With RPBE ΔSCF on r2SCAN+rVV10 geometries, we obtain for a surface Ru atom (bonded to H, 6 Al and 4 Ru; level with the adsorbate-free surface's top heavy atom) beside reacted HCl (split into Cl (on Al and Ru) and H (on Ru)) on clean RuAl(110) (surface coverage 1.00 nm⁻²) (remark: its lab check passed, but had no case like this; other products may be lower) a Ru 3d5/2 BE shift from the substrate signal of -0.07 eV.